r2SCAN+rVV10 with HSE06 band edges gives a P_Se center in InSbSe (Pm) (site 1a at 0.6 0 0.86, in the growth that favours it most) a formation energy with Fermi level at valence band top (charge 0) of 1.19 eV and a formation energy with Fermi level at valence band top (charge -1) of 1.31 eV.